Within LAK, Bi₄O₄STe (space group Cmmm) is found to have a conduction-band effective mass of 0.19 m0. Within LDA, ScPt2Pd (space group P4/mmm) is found to have a near-Fermi-level density of states (DOS, window half-width ≈ 0.4 eV) of 0.704 states/eV per atom. Within HSE06+D3(BJ), Se₂VZn (space group P4̄m2) (fixed VMnSe₂ cell) is found to have a magnetic moment per atom of 0.00 μB per atom. AgAu₁₀Zn (space group C2/m) was studied in BEEF-vdW, where its volume equals 18.3 Å^3/atom. Sr4ZnS5 (space group I4/mmm) was studied in GW (G0W0 from PBEsol), where its computed bandgap equals 2.46 eV. RhScZn₄ (space group F4̄3m) (uniaxial [001] strain of +1.2%) was studied in r2SCAN, where its volume equals 14.4 Å^3/atom. Within r2SCAN+rVV10, h-BN (under biaxial strain of +1.2% in the (0001) plane) is found to have an E_strained − E_unstrained of 8.419 meV atom⁻¹ and an average in-plane normal stress (+ tensile, − compressive) of 12.88 GPa. Within PBEsol, InGaAs2O8 (space group P-1) is found to have a conduction-band effective mass of 0.22 m0. MoTa₂W (space group Fm3̄m) was studied in LDA, where its softest optical mode frequency at q = 0 (negative if unstable) equals 171.1 cm^-1. Within HSE06, As₄CdMgSi₂ (space group I4̄) (uniaxial [110] strain of -2.4%) is found to have a computed bandgap of 1.97 eV. Within optB86b-vdW, GaInN₂Sc₄ (space group P6̄m2) is found to have a near-Fermi-level density of states (DOS, window half-width ≈ 0.2 eV) of 0.531 states/eV per atom. Br₅Cs₂ITh (space group I4mm) (uniaxial [100] strain of +0.8%) was studied in PET-MAD-S 1.6 (machine-learned potential) (remark: without LO-TO splitting), where its ω_max(Γ) equals 179 cm^-1.